Co3PdNi2 (P3m1) by r²SCAN -> unit-cell edge length a 2.540 Å, cell length c 12.35 Å, density 9.638 g/cm³, mean distance to the closest neighbouring atom 2.466 Å, separation of the closest pair of atoms 2.429 Å
rhombohedral magnesium orthovanadate (Mg₃V₂O₈) (R-3m), (0001) face, 13.7 Å thick by HSE -> computed bandgap energy 2.89 eV [measured: bulk Mg3V2O8 (Cmce): optical gap = 3.85 eV (fundamental absorption boundary, optical absorption)]
Sr2FeNiO6 (Fm-3m) by HSE -> maximum local spin moment 3.319 μB
tetragonal ZnScMg₂ (P4mm) by optB88-vdW -> electronic density of states near the Fermi level (within about 0.4 eV) 0.704 states/eV per atom
ZnAl2O4 spinel (Fd-3m), Be substituting for Zn, 1 in 8 by r²SCAN -> unit-cell edge length a 8.035 Å, ⟨dNN⟩ (dopant site, 4-fold coordination) 1.767 Å, ΔV_atom/V_atom -1.693 %
GaPd₂Mn, slab cut parallel to the (100) plane, t_film ≈ 8 Å, surface ∥ parent {110}_tet, In replacing the outermost Ga by r²SCAN (remark: doubtful) -> electron spin polarization in an energy window around EF -10.28 %
hexagonal Al₉Ni₂Sr (P6/mmm), Cu_Ni, 1/12 substitution by r2SCAN+rVV10 -> substitution energy 1.62 eV
Sc3CoIn3Ge2 (P31m), As substituting for Ge, 1 in 6 by r²SCAN -> unit-cell edge length a 7.051 Å, cell length c 4.019 Å, ⟨dNN⟩ (dopant site, 9-fold coordination) 2.893 Å, ΔV_atom/V_atom 0.149 %
Pt3Cu4 (I4/mmm), (100) surface, 4.1 Å film by r²SCAN -> electron work function 4.85 eV
tetragonal Zn₃NiZr₄ (P4/mmm), (110) face, 6.9 Å thick by SevenNet-0 (machine-learned potential) -> surface energy per unit area 1.46 J/m2
hexagonal SnPd₆Sb₂ (P-62m), V_Pd⁰ (12-fold site), 27-atom host supercell by HSE -> electronic density of states near the Fermi level (within about 0.4 eV) 0.333 states/eV per atom
trigonal AlBN₂ (P3m1), V_B⁰, 36-atom host supercell by PBEsol+D3(BJ) (remark: doubtful: the moment doesn't fit the electron count, so bands are partly filled on this k-mesh) -> total spin moment per cell 1.222 μB, maximum local spin moment 0.142 μB
Rb (I4/mmm), (001) surface, 21.3 Å film by HISS -> electron work function 2.09 eV [measured: Rb (Im-3m): work function = 2.26 eV (polycrystal, 298 K)]
orthorhombic GaIn₈Ca₂ (Cmmm), Sn_In (site 3 of 3), 1/24 substitution by DFT-LDA (remark: doubtful: it includes the strain energy of another functional's geometry) -> substitution energy 0.12 eV
Pd2AgB (R3m), neutral N interstitial, 28-atom cell, from the pure elements by BEEF-vdW (remark: doubtful: it includes the strain energy of another functional's geometry) -> formation enthalpy 1.90 eV
Au4Cu3Ga (Fmmm) by GGA-PBEsol -> V/N 14.6 Å^3/atom
orthorhombic Mo₃V₂Ta₃ (Immm), (010) face, 4.5 Å thick by r2SCAN+SOC (remark: doubtful: it includes the strain energy of another functional's geometry) -> surface energy per unit area 2.85 J/m2
hexagonal Nb₂CN (P-6m2), (11-20) face, 6.0 Å thick by r²SCAN -> mean distance to the closest neighbouring atom 2.071 Å, film thickness t from the outermost nuclear positions 4.509 Å, separation of the closest pair of atoms 1.985 Å
tetragonal TcCs₂Br₄I₂ (I4/mmm), (100) face, 7.8 Å thick by MS-PBEl -> computed bandgap energy 0.00 eV
tetragonal CuNa₂CsS₂ (I4/mmm), (100) face, 9.9 Å thick by SevenNet-0 (machine-learned potential) -> surface energy per unit area 0.25 J/m2
tetragonal Ir₄Sc₂Mg₂B (I4/mmm), (101) face, 14.0 Å thick by GAM -> electron work function 3.89 eV
monoclinic Sc₆Te₂Se (C2/m) by GGA-PBEsol (remark: without LO-TO splitting) -> highest optical phonon frequency at Γ 296 cm-1
WCo8 (I4/mmm), (001) surface, 5.2 Å film by HSE -> electron work function 4.28 eV
monoclinic TiMn₂Se₄ (Cm) by r2SCAN+rVV10 -> electronic density of states near the Fermi level (within about 0.2 eV) 0.272 states/eV per atom, electron spin polarization in an energy window around EF 85.83 %, maximum local spin moment 4.428 μB